| Compound | Symmetry | Case | Theory | Strain perpendicular to the (0001) plane [%] |
|---|---|---|---|---|
| In2CuCoNi2 | P3m1 | (0001) biaxial strain, ε = +3% | PBEsol | -1.554 |